Crystal; Space group; System; Method; Remark; Near-Fermi-level density of states (DOS, window half-width ≈ 0.4 eV) [states/eV per atom]
BaAuP; #164; neutral missing Ba atom (v_{Ba}), calculated in a cell of 54 atoms; DFT-HSE06; -; 0.115
Yb2Ni4SnPb; #123; -; DFT-r2SCAN; doubtful: the average over energy may be far from the value at the Fermi level itself, and can even change the other way; 3.610